Computed values

r²SCAN gives a 2D slab of MoReSe4 (uniaxial strain εxx = -0.5%, x ∥ shortest lattice vector) a near-Fermi-level density of states (DOS, window half-width ≈ 0.2 eV) of 0.486 states/eV per atom, an E(ε) − E(0) of 0.176 meV/atom and a 2D uniaxial stress σ (positive in tension) of -0.377 N/m.

r²SCAN predicts that NbCo2Cu (I4/mmm) (on the lattice of MoCo2Cu) has a near-Fermi-level density of states (DOS, window half-width ≈ 0.2 eV) of 0.712 states/eV per atom, an average vF of 3.384 10⁵ m/s and a highest spin magnetic moment among all atomic sites of 0.002 Bohr magnetons.

LDA gives SnTe (I4/mmm) a near-Fermi-level density of states (DOS, window half-width ≈ 0.2 eV) of 0.267 states/eV per atom and an average vF of 7.318 10⁵ m/s.

r²SCAN predicts that Ni2B (I4/mcm) (shear strain of +2.25% between the [001] and [100] directions) has a near-Fermi-level density of states (DOS, window half-width ≈ 0.2 eV) of 0.584 states/eV per atom, an E(ε) − E(0) of 1.312 meV/atom and a shear stress of 2.213 GPa.

r²SCAN gives MgTaRuAu (F-43m) (at the lattice parameters of MgTaRuIr) a near-Fermi-level density of states (DOS, window half-width ≈ 0.2 eV) of 0.679 states/eV per atom, an average vF of 4.075 10⁵ m/s, an elastic stiffness c11 of 232.7 GPa, an elastic stiffness c12 of 264.1 GPa and an elastic stiffness c44 of 95.32 GPa.

GGA-PBEsol gives PtAuAg2 (R-3m) (uniaxial [0001] strain of -2.4%) a near-Fermi-level density of states (DOS, window half-width ≈ 0.2 eV) of 0.343 states/eV per atom, an average vF of 9.434 10⁵ m/s and a uniaxial tensile stress (negative in compression) of -4.339 GPa.

MS-B86bl predicts that Ca3Mg2Ge4 (C2/m) has a near-Fermi-level density of states (DOS, window half-width ≈ 0.2 eV) of 0.259 states/eV per atom.

GGA-PBEsol predicts that Nb6Ga2C (I4/mmm) has a near-Fermi-level density of states (DOS, window half-width ≈ 0.2 eV) of 0.657 states/eV per atom.

rev-vdW-DF2+SOC predicts that TiMnTe4 (P-3m1) (-1.5% (0001) biaxial strain) has a near-Fermi-level density of states (DOS, window half-width ≈ 0.2 eV) of 0.591 states/eV per atom, a highest spin magnetic moment among all atomic sites of 2.695 Bohr magnetons and a max. abs. orbital moment on a single atom of 0.069 Bohr magnetons.

LDA gives BaNiBr6 (R-3m) a near-Fermi-level density of states (DOS, window half-width ≈ 0.2 eV) of 0.471 states/eV per atom.

GGA-PBEsol predicts that WAl4 (I4/m) has a near-Fermi-level density of states (DOS, window half-width ≈ 0.2 eV) of 0.509 states/eV per atom.

r²SCAN gives RuIrO4 (Cmmm) (uniaxial [010] strain of +1%) a near-Fermi-level density of states (DOS, window half-width ≈ 0.2 eV) of 0.441 states/eV per atom, an E(ε) − E(0) of 1.294 meV/atom and a uniaxial tensile stress (negative in compression) of 4.322 GPa.

vdW-DF-cx gives Y2Zn2Pb (P4/mbm) (remark: doubtful) a near-Fermi-level density of states (DOS, window half-width ≈ 0.2 eV) of 0.496 states/eV per atom.

r2SCAN+SOC gives Cu4AgAl5 (P4/mmm) (+1.2% uniaxial strain along [110]) a near-Fermi-level density of states (DOS, window half-width ≈ 0.2 eV) of 0.284 states/eV per atom.

rev-vdW-DF2 predicts that PdAgBr6 (C2/m) (+0.5% (001) biaxial strain) has a near-Fermi-level density of states (DOS, window half-width ≈ 0.2 eV) of 0.353 states/eV per atom.

GGA-PBEsol predicts that NiPtAu2Ag4 (Pm) (+3% biaxial strain parallel to (001), zero out-of-plane strain) has a near-Fermi-level density of states (DOS, window half-width ≈ 0.2 eV) of 0.514 states/eV per atom, an E(ε) − E(0) of 28.69 meV/atom and an average in-plane stress (σxx + σyy)/2 (tensile > 0) of 8.911 GPa.